Simulation summary

transfer of the cyclo-C(CH2CH2)CHCHCHCH ligand from the Mo adatom of Mo(cyclo-C(CH2CH2)CHCHCHCH)* to the Mo(110) surface was studied in harmonic transition-state theory on rev-vdW-DF2 (remark: this method missed its lab check on barriers; the barrier may be far too high, as the path may not begin at the reactant's lowest pose; DFT didn't follow the whole path), where its log10 k_fwd (s⁻¹) at 200 °C equals 1.7, its log10 k_fwd (s⁻¹) at 300 °C equals 3.7, its log10 k_fwd (s⁻¹) at 400 °C equals 5.1 and its log10 of the reverse rate constant in s⁻¹ at 300 °C, per site at unit coverages equals 3.0. The band of the rock of CH3 bonded to N (the 3rd highest in wavenumber of 4 such; one mode per cell) at the reacting site after the step SiMe3(NMe2) → SiMe3* + NMe2* on bare AlN(10-10) (0.9 nm² cell) was studied in rev-vdW-DF2 (remark: the product may have lower forms), where its band position (harmonic approximation) equals 1065 cm⁻¹. P6_3mc ZnO (stress-free, uniform polarization reversal through the layered hexagonal structure) was studied in r2SCAN+rVV10, where its volume per cation at the transition state equals 22.41 Å³, its transition-state c/a ratio equals 1.303 and its calculated band gap (at the transition state) equals 1.45 eV. Cu(111) with Sn in a quarter of its top layer was studied in RPBE (remark: the added element's arrangement is assumed), where its work function equals 4.28 eV. Within LAK on r2SCAN geometries, N-doped 3C-SiC (F-43m, 4.5×10²⁰ cm⁻³, 0.926% of Si sites substituted) (neutral dopant in a 3m configuration, repeated periodically, cell clamped at the dopant-free r2SCAN lattice, SO coupling ignored) (remark: not checked against measurements) is found to have an impurity potential seen by electrons 0.00 eV from E_C at a crystal momentum transfer of 1.44 Å⁻¹ (rms matrix element × V_cell) of 37 eV Å³. The Si vacancy (V_{Si}) in beta-silicon carbide (3C polytype, charge +1, spin 1/2, about C2v symmetry, nucleus: C with 3 Si at 1.86 to 1.87 Å, 3.44 Å from the atom with the most spin, mean of 2 alike) was studied in DD-PBE0 on HSE06 geometries (remark: a lower, rearranged state exists; the state is in doubt; may be spin-contaminated), where its carbon-13 contact hyperfine coupling equals -32.3 MHz, its dipolar part of the ¹³C hyperfine interaction, (A∥ − A_iso)/2 equals -26.7 MHz and its Voronoi atomic spin population ρ equals -0.307 electrons. N2 adsorbed on dehydrated a-SiO2 with strained, exposed Si sites and a free OH density of 1.4 nm⁻² (not dissociated, surface concentration 0.69E14 cm-2) was studied in RPBE-D3//r2SCAN+rVV10 (remark: the same calculation in r2SCAN+rVV10 missed its lab check; one small patch, and a learned potential made the glass; the surface is metastable, as it has a lower form), where its electronic adsorption energy ΔE_ads, exothermic negative equals -0.20 eV. Within RPBE, Ir_5 on TiN(111) with the next N plane completely substituted by O (lowest-lying isomer found, unreacted with the support) (remark: the same calculation in r2SCAN+rVV10 missed its lab check; rests on an intact structure that is metastable against reacting with the surface; a cluster changed between flat and heaped in this method; an idealized termination) is found to have an energy released per atom when isolated adatoms aggregate into the cluster (positive if exothermic) of 2.82 eV, an E_detach (one atom to an isolated adatom) of 3.21 eV, an energy per atom relative to the bulk metal of 2.81 eV and an E_b/n relative to isolated gas-phase atoms (positive = bound) of 3.72 eV.